DFT results

At the DFT-PBEsol level, an aluminum adatom on copper (111) (remark: the same calculation in r2SCAN+rVV10 missed its lab check on metal adatoms) shows an Ead, free-atom reference (negative for exothermic adsorption) of -3.386 eV.